- Pb3Cd2Se5 in No. 12, (0 1 0)-oriented surface, 12.0 Å thin film: LAK IP 4.84 eV
- LiScCoH5 in P4/nmm, Ti substituting for Sc, 1 in 4: DFT (LDA) (remark: doubtful: the moment doesn't fit the electron count, so bands are partly filled on this k-mesh) cell spin magnetic moment 0.569 μ_B, max. atomic spin moment m_s 0.137 μ_B